First-principles data

We ran rev-vdW-DF2 on COOH adsorbed on a (111) rhodium surface already carrying 1.9 ethylcyclopentadienyl ligands per square nanometer (1.57 nm² cell) and found that its nearest-neighbour O_ads–Rh_surf distance is 2.22 Å, its nearest-neighbour C_ads–Rh_surf distance is 1.96 Å, its largest O-C bond length inside the adsorbate is 1.35 Å and its O–H bond length in the adsorbate is 0.98 Å.